Simulation summary

Ba2Ir2SnSi [P4mm], neutral Si vacancy, 24-atom cell, from the pure elements; r2SCAN (remark: doubtful: it includes the strain energy of another functional's geometry); defect formation enthalpy ΔH_f 3.84 eV
Ba9SrCa2 [P4/mmm], neutral C interstitial, 24-atom cell, from the pure elements; MACE-MPA-0 (machine-learned potential); defect formation enthalpy ΔH_f 1.36 eV
Cu₄Pt₃ [R3, rhombohedral], neutral boron interstitial (Bᵢ), Pt-rich limit, 28-atom supercell; r2SCAN; defect formation enthalpy ΔH_f 0.33 eV
Ga₈InAg₆ [R3̄, rhombohedral], neutral gallium antisite on the silver site (GaAg), 30 atoms per supercell, pure elements as reference; TM (remark: doubtful: it includes the strain energy of another functional's geometry); defect formation enthalpy ΔH_f 0.18 eV
In3GaN2As2 [Cm], neutral H interstitial, 48-atom cell, from the pure elements; HSE06 (remark: doubtful: it includes the strain energy of another functional's geometry); defect formation enthalpy ΔH_f 0.00 eV
Ge₄HfSnO₈ [P2/m, monoclinic], neutral germanium vacancy (VGe) (site 2 of 2), 42 atoms per supercell, pure elements as reference; r2SCAN; defect formation enthalpy ΔH_f 1.34 eV
Pb7SSe4Te2 [C2/m], neutral Te vacancy, 42-atom cell, from the pure elements; MACE-MPA-0 (machine-learned potential); defect formation enthalpy ΔH_f 1.47 eV
W2SSe3 [Pmm2], neutral W vacancy (site 3 of 4), 24-atom cell, from the pure elements; PET-OMat-S+D3(BJ) (machine-learned potential); defect formation enthalpy ΔH_f 5.01 eV
Al₃GaN₄ [P1̄, triclinic], neutral aluminum vacancy (VAl) (site 2 of 3), 32 atoms per supercell, pure elements as reference; SCAN (remark: doubtful: it includes the strain energy of another functional's geometry); defect formation enthalpy ΔH_f 7.95 eV
AuCaBa₂ [P4/mmm, tetragonal], neutral calcium vacancy (VCa), 32 atoms per supercell, pure elements as reference; r2SCAN; defect formation enthalpy ΔH_f 0.89 eV
AgCuAl6 [Fm-3m], neutral Cu-on-Al antisite, 32-atom cell, from the pure elements; MACE-MPA-0 (machine-learned potential); defect formation enthalpy ΔH_f -0.29 eV
Rh₃Hf₂Y [P4/mmm, tetragonal], neutral rhodium antisite on the hafnium site (RhHf), 24 atoms per supercell, pure elements as reference; PBEsol; defect formation enthalpy ΔH_f 1.62 eV
AlGa₃As₄ [R3m, rhombohedral], neutral gallium vacancy (VGa) (site 6 of 6), 48 atoms per supercell, pure elements as reference; r2SCAN (remark: doubtful); defect formation enthalpy ΔH_f 3.87 eV
AlInIr₆ [P4/mmm, tetragonal], neutral iridium antisite on the aluminum site (IrAl), 32 atoms per supercell, pure elements as reference; HSE06 (remark: doubtful: it includes the strain energy of another functional's geometry); defect formation enthalpy ΔH_f 0.61 eV
Ir₈Mn [I4/mmm, tetragonal], neutral nitrogen interstitial (Nᵢ), Mn-rich limit, 27-atom supercell; r2SCAN (remark: doubtful: it includes the strain energy of another functional's geometry); defect formation enthalpy ΔH_f 3.05 eV
SnZrS₂Te₂ [P3̄m1, trigonal], neutral hydrogen interstitial (Hᵢ), 24 atoms per supercell, pure elements as reference; LDA (remark: doubtful: it includes the strain energy of another functional's geometry); defect formation enthalpy ΔH_f 0.25 eV
CdPdLa [P31m, trigonal], neutral interstitial palladium (Pdᵢ), 27 atoms per supercell, pure elements as reference; optPBE-vdW (remark: doubtful: it includes the strain energy of another functional's geometry); defect formation enthalpy ΔH_f 1.01 eV
InGa4NAs4 [Cm], neutral In-on-Ga antisite (site 1 of 4), 30-atom cell, from the pure elements; SevenNet-0 (machine-learned potential); defect formation enthalpy ΔH_f 0.46 eV
IrCr₃Hf₂ [P6₃/mmc, hexagonal], neutral iridium vacancy (VIr), 36 atoms per supercell, pure elements as reference; HSE06 (remark: doubtful: it includes the strain energy of another functional's geometry); defect formation enthalpy ΔH_f 5.31 eV
InRu₃Ta₂ [P4/mmm, tetragonal], neutral tantalum vacancy (VTa), 24 atoms per supercell, pure elements as reference; HSE06 (remark: doubtful: it includes the strain energy of another functional's geometry); defect formation enthalpy ΔH_f 1.40 eV
Pd₂Se₃ [R3̄c, rhombohedral], neutral selenium antisite on the palladium site (SePd), Se-rich limit, 30-atom supercell; rev-vdW-DF2 (remark: doubtful: it includes the strain energy of another functional's geometry); defect formation enthalpy ΔH_f 1.35 eV
Mo₅W₃N₄ [Pmm2, orthorhombic], neutral molybdenum vacancy (VMo) (site 2 of 5), 24 atoms per supercell, pure elements as reference; r2SCAN-L (remark: doubtful: it includes the strain energy of another functional's geometry); defect formation enthalpy ΔH_f 1.00 eV
NbCoTe2 [P3m1], neutral Te vacancy (4-fold site), 36-atom cell, from the pure elements; MACE-MPA-0 (machine-learned potential) (remark: doubtful: it includes the strain energy of another functional's geometry); defect formation enthalpy ΔH_f 2.32 eV
Al₃Ca₂Si₄ [P2₁, monoclinic], neutral aluminum vacancy (VAl) (7-fold site), 36 atoms per supercell, pure elements as reference; r2SCAN-L (remark: doubtful: it includes the strain energy of another functional's geometry); defect formation enthalpy ΔH_f -0.35 eV